Calculated properties

* (NH4)2PaF7 (P21/c), (100) surface, ending in half a plane of H2F2 over H: r²SCAN+rVV10 half the trace of the surface stress tensor (tensile positive) 0.1 N/m
* Y2Co3Si5 (Ibam), (021) face, terminated by Y2Co3Si5 over Y2Co3Si5: DFT (r2SCAN) half the trace of the surface stress tensor (tensile positive) 1.9 N/m
* Zr4NbGa3 (I4/mcm), (100) face, terminated by Zr over Ga: DFT (r2SCAN) half the trace of the surface stress tensor (tensile positive) 1.8 N/m
* scheelite-type barium molybdate, (101) face, terminated by Ba over O: DFT (r2SCAN) half the trace of the surface stress tensor (tensile positive) 0.1 N/m
* Ag2InSbS4 (Pmn21), (010) face, terminated by Ag2S2 over Sb: r²SCAN+rVV10 half the trace of the surface stress tensor (tensile positive) 0.4 N/m
* PtSe (R-3m), (01-111) face, terminated by Se (out of PtSe) over PtSe, PtSe, Pt (out of PtSe) and PtSe: r²SCAN+rVV10 half the trace of the surface stress tensor (tensile positive) 0.6 N/m
* EuPdIn2 (Cmcm), (010) face, terminated by Eu over 2 In: DFT (r2SCAN) half the trace of the surface stress tensor (tensile positive) 0.9 N/m
* Heusler Co2NbGa, (110) face, terminated by Co2NbGa over Co2NbGa: DFT (r2SCAN) half the trace of the surface stress tensor (tensile positive) 3.4 N/m
* LaY3Se6 (P21/m), (001) face, terminated by half a plane of Y over Se: r²SCAN+rVV10 half the trace of the surface stress tensor (tensile positive) -0.8 N/m
* GaAl3Sb4 (P-43m), (100) surface, ending in half a plane of Al over 2 Sb: r²SCAN+rVV10 half the trace of the surface stress tensor (tensile positive) 1.1 N/m
* NiPtIrO6 (P-31c), (10-12) face, terminated by 2 O over 2 O and PtIr: DFT (r2SCAN) half the trace of the surface stress tensor (tensile positive) 1.5 N/m
* Nb3Rh (Pm-3n), (100) surface, ending in half a plane of Nb over Nb2Rh: DFT (r2SCAN) half the trace of the surface stress tensor (tensile positive) 2.8 N/m
* TlI (thallium iodide) (Cmcm), (010) face, terminated by Tl over I: r²SCAN+rVV10 half the trace of the surface stress tensor (tensile positive) 0.0 N/m
* La2Bi (I4/mmm), (001) face, terminated by La over Bi: r²SCAN+rVV10 half the trace of the surface stress tensor (tensile positive) 0.2 N/m
* Bi2WO6 (Aea2), (100) surface, ending in half a plane of O over O: DFT (r2SCAN) half the trace of the surface stress tensor (tensile positive) 0.5 N/m
* Ag2CdGeS4 (I-42m), (001) face, terminated by half a plane of Ag over 2 S: DFT (r2SCAN) half the trace of the surface stress tensor (tensile positive) -0.1 N/m